Simulation summary

Within r²SCAN, NbCrTi4Si2C8 in Pm (remark: doubtful) is found to have a largest spin moment on one atom of 1.938 μB.
Mg2Sc3MnS8 in R-3m (at 2 gigapascals) was studied in GGA-PBEsol, where its magnetic moment equals 0.3 μB/atom.
MnFe3PtPd in Pmm2 was studied in PET-OMat-S (machine-learned potential), where its volume equals 13 Å³/atom.
InAlSbAs in P3m1 was studied in r²SCAN, where its hole mass (harmonic mean over directions) equals 0.135 m_e, its shear modulus (Hill average) equals 29.86 GPa, its Young's modulus (Hill average) equals 76.15 GPa, its elastic constant C11 equals 100.0 GPa and its elastic constant C12 equals 39.14 GPa.
Within r²SCAN, chromium sesquioxide in Immm (↑↑ spin arrangement) is found to have a magnetic moment of 1.2 μB/atom.
Within r²SCAN, Na4Ba2SrCaBi4 in C2/m (remark: doubtful) is found to have an electron effective mass of 0.32 m_e.
Within DD-PBE0, lead(II) zirconate in Pbam (+1% (001) biaxial strain) is found to have a calculated band gap of 4.1 eV.
CuAgSb2O4 in P1 was studied in MACE-MPA-0 (machine-learned potential), where its formation energy equals -1.0 eV/atom.
Within HSE, GdAuAl4Ge2 in R-3m is found to have a formation energy of -0.5 eV/atom.
Co4ZnSi3 in R3 was studied in PBEsol+DMFT, where its calculated band gap equals 0.0 eV.
Within GGA-PBEsol, Ni4Te3SO4 in I4mm (FM spin arrangement) is found to have a volume of 16 Å³/atom.
Within r²SCAN, Cu5NiAl6 in Cmmm is found to have a formation energy of -0.3 eV/atom.
As measured, YP (NaCl type, Fm-3m) has a formation enthalpy of -73.7 kcal/mol, or -1.6 eV/atom. B2 yttrium(III) phosphide was studied in r²SCAN, where its formation energy equals -1.3 eV/atom.
Within vdW-DF-cx, Sr3In2O6 in I4/mmm is found to have a calculated smallest direct gap of 1.731 eV.
Within PET-OMat-S (machine-learned potential), Ti4MoSe8 in C2/m is found to have a volume of 21 Å³/atom.
Within r²SCAN, magnesium orthostannate in C2/m (-0.75% [100] uniaxial strain) is found to have a longest distance from O to its first shell of neighbours of 2.123 Å and a mean transverse strain of 0.193 %.